Calculated properties

harmonic transition-state theory on rev-vdW-DF2 predicts that the loss of one O atom from adsorbed HCOOH to the Mo(110) surface, leaving CHOH* and O*, at a N(CH$_{3}$)$_{2}$ precoverage of 4.5 per nm² (lateral cell area: 1.12 nm²) (remark: this method missed its lab check on clean surfaces' barriers; the layer rearranges into a higher form than its reference, and a lower one may exist; any barrier to entering the layer is left out) has a log10 of the reaction probability per collision from the gas (300 °C, if the layer doesn't block it) of 0.0.